Calculated properties

Calculations on the reaction In-O + H2 → In-H + H-O of one molecule with one In-O bond in amorphous In2O3 network (at one 2.13 Å bond picked for a low transition state, with the attacked In bonded to 5 O, and the leaving O to 4 In at angles of 102°, 112° and 141° to the bond, with the molecule beside it, before it reacts) with r²SCAN+rVV10 (remark: a learned potential made the glass; other bonds change too) yield a Bader atomic charge Q of the attacked indium centre of 1.88 e, an atoms-in-molecules (AIM) net charge of the leaving oxygen of -1.22 e, a net atomic charge of the molecule's attacking H from Bader analysis of -0.08 e and an atoms-in-molecules (AIM) net charge of the transferred hydrogen of 0.07 e.